{"compound": "reaction Ti(N(CH3)2)3(Cp)* → Ti(cyclo[CCHCHCHCH])(N(CH3)2)3* + H* on Si/Ti-terminated C54-TiSi2(131) (axes a < b < c)", "method": "harmonic transition-state theory on r2SCAN+rVV10//rev-vdW-DF2", "remark": "the same calculation in rev-vdW-DF2 missed its lab check on barriers; an adsorbate's ring lies on the surface, and has nearly left its metal; the barrier may be too low, as DFT didn't follow the whole path", "log10(k_f/s⁻¹) at 200 °C": 12.4, "log10(k_f/s⁻¹) at 300 °C": 12.4, "log10(k_f/s⁻¹) at 400 °C": 12.4, "log10 k_b (s⁻¹ per site, unit coverages) at 300 °C": 6.9}
{"compound": "the reaction CCHC* → CHC* + C* on Rh(111) precovered with 6.0 N per nm²", "system": "1.01 nm² cell", "method": "harmonic transition-state theory on rev-vdW-DF2", "remark": "this method missed its lab check on clean surfaces' barriers; the layer has a lower arrangement that the search missed", "log10(k_f/s⁻¹) at 200 °C": -2.6, "log10(k_f/s⁻¹) at 300 °C": 0.3, "log10(k_f/s⁻¹) at 400 °C": 2.3, "log10 k_b (s⁻¹ per site, unit coverages) at 300 °C": 5.7}
{"compound": "Ru(C2H5)Cl3* → Ru(C2H4)Cl3* + H* on Al/Ru-terminated RuAl(110)", "method": "harmonic transition-state theory on RPBE//rev-vdW-DF2", "log10(k_f/s⁻¹) at 200 °C": 4.3, "log10(k_f/s⁻¹) at 300 °C": 5.8, "log10(k_f/s⁻¹) at 400 °C": 6.8, "log10 k_b (s⁻¹ per site, unit coverages) at 300 °C": 4.4}
{"compound": "MoF6(ads) → MoF5(ads) + F(ads) on Mo3Si(110) (Si termination, Mo precoverage 17.7 nm⁻²)", "system": "1.35 nm² cell", "method": "harmonic transition-state theory on optB88-vdW//rev-vdW-DF2", "remark": "the same calculation in rev-vdW-DF2 missed its lab check on clean surfaces' barriers; it may split as it lands; no saddle, as the path falls straight to the products; may be too fast, as any rise to the separated fragments isn't counted", "log10(k_f/s⁻¹) at 200 °C": 12.4, "log10(k_f/s⁻¹) at 300 °C": 12.4, "log10(k_f/s⁻¹) at 400 °C": 12.4}
{"compound": "reaction HfCp(NH)Cl2* → Hf(HCl)CpNCl* on Hf/N-terminated HfN(100)", "method": "harmonic transition-state theory on RPBE//rev-vdW-DF2", "remark": "no saddle, and the path may rise further", "log10(k_f/s⁻¹) at 200 °C": -18.6, "log10(k_f/s⁻¹) at 300 °C": -13.0, "log10(k_f/s⁻¹) at 400 °C": -9.0, "base-10 logarithm of the reverse reaction rate constant in s⁻¹ at 300 °C": 13.1}
{"compound": "acetylacetonate loss Ir(acac)(CO)2* → Ir(CO)2* + acac* over Ir(111) carrying a preadsorbed O layer of 7.4 per nm²", "system": "1.61 nm² cell, acac: acetylacetonate", "method": "harmonic transition-state theory on optB88-vdW//rev-vdW-DF2", "remark": "the same calculation in rev-vdW-DF2 missed its lab check on clean surfaces' barriers; the barrier may be far too high, as the path may not begin at the reactant's lowest pose; DFT didn't follow the whole path; may be too fast, as any rise to the separated fragments isn't counted", "log10(k_f/s⁻¹) at 200 °C": -2.8, "log10(k_f/s⁻¹) at 300 °C": 0.0, "log10(k_f/s⁻¹) at 400 °C": 2.0, "log₁₀ of the reaction probability per gas-surface collision at 300 °C, without blocking by the layer": -2.8}
{"compound": "the reaction HCOOH* → HCOO* + H* on Mo(110) precovered with 1.1 PhMe per nm²", "system": "1.75 nm² cell", "method": "harmonic transition-state theory on rev-vdW-DF2", "remark": "this method missed its lab check on clean surfaces' barriers", "log10(k_f/s⁻¹) at 200 °C": 9.1, "log10(k_f/s⁻¹) at 300 °C": 9.9, "log10(k_f/s⁻¹) at 400 °C": 10.4, "log10 k_b (s⁻¹ per site, unit coverages) at 300 °C": -1.8}
{"compound": "reaction CHC* → CH* + C* on Sc/Si-terminated ScSi(010) (axes c < a < b)", "method": "harmonic transition-state theory on RPBE//rev-vdW-DF2", "log10(k_f/s⁻¹) at 200 °C": -5.4, "log10(k_f/s⁻¹) at 300 °C": -2.2, "log10(k_f/s⁻¹) at 400 °C": 0.1, "log10 k_b (s⁻¹ per site, unit coverages) at 300 °C": 4.9}
{"compound": "reaction WH2Cp2* + O* → WH2(cyclo[CCHCHCHCH])(Cp)* + OH* on W(110)", "method": "harmonic transition-state theory on RPBE//rev-vdW-DF2", "remark": "an adsorbate's ring lies on the surface, and has nearly left its metal", "log10 of the forward rate constant in site⁻¹ s⁻¹ at 200 °C and unit coverages": -3.0, "log10 of the forward rate constant in site⁻¹ s⁻¹ at 300 °C and unit coverages": -0.2, "log10 of the forward rate constant in site⁻¹ s⁻¹ at 400 °C and unit coverages": 1.8, "log10 k_b (s⁻¹ per site, unit coverages) at 300 °C": 3.7}
{"compound": "reaction AlH(N(CH3)2)2* → AlH(N(CH3)2)* + N(CH3)2* on Al-terminated NiAl(100)", "method": "harmonic transition-state theory on rev-vdW-DF2", "remark": "this method missed its lab check on barriers", "log10(k_f/s⁻¹) at 200 °C": 4.8, "log10(k_f/s⁻¹) at 300 °C": 6.4, "log10(k_f/s⁻¹) at 400 °C": 7.5, "log10 k_b (s⁻¹ per site, unit coverages) at 300 °C": 6.5, "log10 of the reactive sticking probability at 300 °C": 0.0}
{"compound": "reaction Ni(acac)2* → Ni(acac)* + acac* on Ni/Si-terminated NiSi(111) precovered with 3.9 I per nm²", "system": "1.54 nm² cell, acac: acetylacetonate", "method": "harmonic transition-state theory on rev-vdW-DF2", "remark": "this method missed its lab check on clean surfaces' barriers; no saddle, and the path may rise further; may be too fast, as any rise to the separated fragments isn't counted; DFT didn't follow the whole path", "log10(k_f/s⁻¹) at 200 °C": 9.7, "log10(k_f/s⁻¹) at 300 °C": 10.3, "log10(k_f/s⁻¹) at 400 °C": 10.7, "log₁₀ of the reaction probability per gas-surface collision at 300 °C, without blocking by the layer": 0.0}
{"compound": "the reaction CH3C(CH3)OH* → CH3C(CH3)O* + H* on Pt(111)", "method": "harmonic transition-state theory on rev-vdW-DF2", "remark": "this method missed its lab check on barriers", "log10(k_f/s⁻¹) at 200 °C": 6.0, "log10(k_f/s⁻¹) at 300 °C": 7.1, "log10(k_f/s⁻¹) at 400 °C": 7.9, "log10 k_b (s⁻¹ per site, unit coverages) at 300 °C": 5.7}
{"compound": "the reaction Si2Cl6* → 2 SiCl3* on Co/Si-terminated CoSi(100) precovered with 1.9 (Cp) per nm²", "system": "1.56 nm² cell", "method": "harmonic transition-state theory on r2SCAN+rVV10//rev-vdW-DF2", "remark": "the same calculation in rev-vdW-DF2 missed its lab check on clean surfaces' barriers; the barrier may be far too high, as the path may not begin at the reactant's lowest pose; the slab's lower magnetic state isn't used; may be too fast, as any rise to the separated fragments isn't counted", "log10(k_f/s⁻¹) at 200 °C": -3.2, "log10(k_f/s⁻¹) at 300 °C": -0.4, "log10(k_f/s⁻¹) at 400 °C": 1.6, "log₁₀ of the reaction probability per gas-surface collision at 300 °C, without blocking by the layer": -1.2}
{"compound": "the reaction NiH(tmeda)Cl* → Ni(tmeda)Cl* + H* on Al-terminated Ni2Al3(10-11)", "system": "tmeda: tetramethylethylenediamine", "method": "harmonic transition-state theory on r2SCAN+rVV10//rev-vdW-DF2", "remark": "the same calculation in rev-vdW-DF2 missed its lab check on barriers", "log10(k_f/s⁻¹) at 200 °C": 7.4, "log10(k_f/s⁻¹) at 300 °C": 8.5, "log10(k_f/s⁻¹) at 400 °C": 9.2, "log10 k_b (s⁻¹ per site, unit coverages) at 300 °C": 8.1}
{"compound": "reaction AlH3(N(CH3)3)* → AlH2(N(CH3)3)* + H* on Al-terminated Al3Ti(110) precovered with 7.1 Br per nm²", "system": "1.4 nm² cell", "method": "harmonic transition-state theory on RPBE//rev-vdW-DF2", "remark": "the surface itself rearranges; an adsorbed state may be short-lived; the layer has a lower arrangement that the search missed; the layer rearranges into a higher form than its reference, and a lower one may exist; the search may have missed a lower arrangement of the layer; may include a further rebuilding of the surface; may be too fast, as any rise to the separated fragments isn't counted", "log10(k_f/s⁻¹) at 200 °C": 6.3, "log10(k_f/s⁻¹) at 300 °C": 7.5, "log10(k_f/s⁻¹) at 400 °C": 8.3}
{"compound": "reaction Mo(C6H6)2* → Mo(C6H6)* + C6H6* on Si-terminated tetragonal MoSi2(112) precovered with 6.1 Cl per nm²", "system": "1.65 nm² cell", "method": "harmonic transition-state theory on RPBE//rev-vdW-DF2", "remark": "the surface itself rearranges; includes a transfer of charge that depends on the cell, and is probably overstated; the barrier may be too high, as the path starts above the reactants' lowest state; the layer rearranges into a higher form than its reference, and a lower one may exist; the search may have missed a lower arrangement of the layer; may include a further rebuilding of the surface; only an estimate, as no saddle converged; may be too fast, as any rise to the separated fragments isn't counted", "log10(k_f/s⁻¹) at 200 °C": -28.5, "log10(k_f/s⁻¹) at 300 °C": -21.4, "log10(k_f/s⁻¹) at 400 °C": -16.3}
{"compound": "the reaction Al(CH3)3* → Al(CH3)2* + CH3* on Al/Rh-terminated RhAl(110) precovered with 7.9 CH3 per nm²", "system": "1.01 nm² cell", "method": "harmonic transition-state theory on RPBE//rev-vdW-DF2", "remark": "an adsorbed state may be short-lived; the barrier may be too high, as the path starts above the reactants' lowest state; the reactant is unbound in this method, so this means little", "log10(k_f/s⁻¹) at 200 °C": -22.7, "log10(k_f/s⁻¹) at 300 °C": -17.1, "log10(k_f/s⁻¹) at 400 °C": -13.2}
{"compound": "SiF3I* → SiF3* + I* on Co/Si-terminated CoSi2(110)", "method": "harmonic transition-state theory on optB88-vdW//rev-vdW-DF2", "remark": "the same calculation in rev-vdW-DF2 missed its lab check on barriers", "log10(k_f/s⁻¹) at 200 °C": 9.0, "log10(k_f/s⁻¹) at 300 °C": 9.6, "log10(k_f/s⁻¹) at 400 °C": 10.0, "log10 k_b (s⁻¹ per site, unit coverages) at 300 °C": -0.1, "log10 of the reactive sticking probability at 300 °C": -1.8}
{"compound": "*Mo(PF3)4 → *Mo(PF3)3 + *PF3 on β-Mo2N(001) (Mo/N-terminated)", "method": "harmonic transition-state theory on rev-vdW-DF2", "remark": "this method missed its lab check on barriers", "log10(k_f/s⁻¹) at 200 °C": 12.6, "log10(k_f/s⁻¹) at 300 °C": 12.7, "log10(k_f/s⁻¹) at 400 °C": 12.8, "log10 k_b (s⁻¹ per site, unit coverages) at 300 °C": 10.9}
{"compound": "Ti(CH3)Cl3* → Ti(CH3)Cl2* + Cl* on N/Ti-terminated TiN(100)", "method": "harmonic transition-state theory on optB88-vdW//rev-vdW-DF2", "remark": "the same calculation in rev-vdW-DF2 missed its lab check on barriers", "log10(k_f/s⁻¹) at 200 °C": 2.2, "log10(k_f/s⁻¹) at 300 °C": 4.2, "log10(k_f/s⁻¹) at 400 °C": 5.6, "log10 k_b (s⁻¹ per site, unit coverages) at 300 °C": 10.3, "log10 of the reactive sticking probability at 300 °C": 0.0}
{"compound": "transfer of the cyclo-C(CHCH3)CHCHCHCHCH ligand from the Ru adatom of Ru(cyclo-C(CHCH3)CHCHCHCHCH)* to the Ru(10-11) surface", "method": "harmonic transition-state theory on optB88-vdW//rev-vdW-DF2", "remark": "the same calculation in rev-vdW-DF2 missed its lab check on barriers; an adsorbate's ring lies on the surface, and has nearly left its metal; close to its periodic image, so may depend on the cell's size", "log10(k_f/s⁻¹) at 200 °C": 1.1, "log10(k_f/s⁻¹) at 300 °C": 3.1, "log10(k_f/s⁻¹) at 400 °C": 4.5}
{"compound": "reaction Al(C2H5)2(Cp)* → Al(C2H5)2* + (Cp)* on Al/Cu-terminated θ-CuAl2(101)", "method": "harmonic transition-state theory on RPBE//rev-vdW-DF2", "log10(k_f/s⁻¹) at 200 °C": 9.6, "log10(k_f/s⁻¹) at 300 °C": 10.2, "log10(k_f/s⁻¹) at 400 °C": 10.6, "log10 k_b (s⁻¹ per site, unit coverages) at 300 °C": 7.9, "log10 of the reactive sticking probability at 300 °C": -8.5}
{"compound": "elementary step HfCl4(ads) + SiH3(ads) → HfCl3(ads) + SiH3Cl(ads) on Si-terminated HfSi(210) (b < c < a axis setting)", "method": "harmonic transition-state theory on RPBE//rev-vdW-DF2", "log10 of the forward rate constant in site⁻¹ s⁻¹ at 200 °C and unit coverages": 1.8, "log10 of the forward rate constant in site⁻¹ s⁻¹ at 300 °C and unit coverages": 3.8, "log10 of the forward rate constant in site⁻¹ s⁻¹ at 400 °C and unit coverages": 5.2, "log10 k_b (s⁻¹ per site, unit coverages) at 300 °C": 6.0}
{"compound": "the reaction Si3H8* → SiH3SiH2* + SiH3* on Ru/Si-terminated CsCl-type RuSi(110) precovered with 14.4 Si per nm²", "system": "0.97 nm² cell", "method": "harmonic transition-state theory on optB88-vdW//rev-vdW-DF2", "remark": "the same calculation in rev-vdW-DF2 missed its lab check on clean surfaces' barriers", "log10(k_f/s⁻¹) at 200 °C": -0.7, "log10(k_f/s⁻¹) at 300 °C": 1.5, "log10(k_f/s⁻¹) at 400 °C": 3.0, "log10 of the reactive sticking probability at 300 °C": -9.9}
{"compound": "the reaction CH2OH* → CH2* + OH* on Al/Cu-terminated η2-CuAl(001) (axes b < c < a)", "method": "harmonic transition-state theory on RPBE//rev-vdW-DF2", "log10(k_f/s⁻¹) at 200 °C": 8.1, "log10(k_f/s⁻¹) at 300 °C": 9.2, "log10(k_f/s⁻¹) at 400 °C": 10.0, "log10 k_b (s⁻¹ per site, unit coverages) at 300 °C": -1.5}
{"compound": "*BH2N(C(CH3)(NCH3))(CH3) → *Me-amd + *BH2 over Co(0001)", "system": "Me-amd: N,N'-dimethylacetamidinate", "method": "harmonic transition-state theory on RPBE//rev-vdW-DF2", "remark": "a lower, chelated state may have been missed", "log10(k_f/s⁻¹) at 200 °C": 5.2, "log10(k_f/s⁻¹) at 300 °C": 6.7, "log10(k_f/s⁻¹) at 400 °C": 7.8}
{"compound": "surface reaction Ni(C2H4)Cl_ads → NiCl_ads + C2H4_ads over Ni(111)", "method": "harmonic transition-state theory on RPBE//rev-vdW-DF2", "log10(k_f/s⁻¹) at 200 °C": 4.8, "log10(k_f/s⁻¹) at 300 °C": 6.0, "log10(k_f/s⁻¹) at 400 °C": 6.9, "log10 k_b (s⁻¹ per site, unit coverages) at 300 °C": 10.9}
{"compound": "dissociation of adsorbed Ta(HCl)NCl4 to adsorbed TaNCl4 and HCl on N-terminated ε-TaN(10-11)", "method": "harmonic transition-state theory on RPBE//rev-vdW-DF2", "remark": "no saddle, as the path falls straight to the products; a reactant or product has no intact minimum; further bonds break past the saddle", "log10(k_f/s⁻¹) at 200 °C": 13.0, "log10(k_f/s⁻¹) at 300 °C": 13.1, "log10(k_f/s⁻¹) at 400 °C": 13.1}
{"compound": "reaction AlH3(N(CH3)3)* → AlH3* + N(CH3)3* on Al/Sc-terminated Al3Sc(111) precovered with 5.2 I per nm²", "system": "1.16 nm² cell", "method": "harmonic transition-state theory on rev-vdW-DF2", "remark": "this method missed its lab check on clean surfaces' barriers; the layer rearranges into a higher form than its reference, and a lower one may exist; no saddle was found on the path; may be too fast, as any rise to the separated fragments isn't counted", "log10(k_f/s⁻¹) at 200 °C": 2.2, "log10(k_f/s⁻¹) at 300 °C": 4.4, "log10(k_f/s⁻¹) at 400 °C": 6.0}
{"compound": "HCHO* → CH2* + O* on Si/Ti-terminated Ti5Si3(0001)", "method": "harmonic transition-state theory on RPBE//rev-vdW-DF2", "remark": "the program warned about an electronic state", "log10(k_f/s⁻¹) at 200 °C": 6.1, "log10(k_f/s⁻¹) at 300 °C": 7.4, "log10(k_f/s⁻¹) at 400 °C": 8.3, "log10 of the reactive sticking probability at 300 °C": 0.0}
{"compound": "Cl atom transfer from adsorbed SiCl3I to the Si-terminated Mo5Si3(110) surface, leaving SiCl2I*", "method": "harmonic transition-state theory on optB88-vdW//rev-vdW-DF2", "remark": "the same calculation in rev-vdW-DF2 missed its lab check on barriers; DFT didn't follow the whole path", "log10(k_f/s⁻¹) at 200 °C": 11.0, "log10(k_f/s⁻¹) at 300 °C": 11.3, "log10(k_f/s⁻¹) at 400 °C": 11.5, "log10 k_b (s⁻¹ per site, unit coverages) at 300 °C": -1.3, "log10 of the reactive sticking probability at 300 °C": -0.2}
{"compound": "fragmentation of surface-bound SiCl3N(CH3)2 into N(CH3)2 and SiCl3 adsorbates on ZrSi2(021) (Si as the terminating layer, unit cell edges c < a < b)", "method": "harmonic transition-state theory on rev-vdW-DF2", "remark": "this method missed its lab check on barriers; a lower path, on which other bonds change too, may exist; only an estimate, as no saddle converged", "log10(k_f/s⁻¹) at 200 °C": -1.9, "log10(k_f/s⁻¹) at 300 °C": 0.5, "log10(k_f/s⁻¹) at 400 °C": 2.3, "log10 k_b (s⁻¹ per site, unit coverages) at 300 °C": -10.2, "log10 of the reactive sticking probability at 300 °C": -11.5}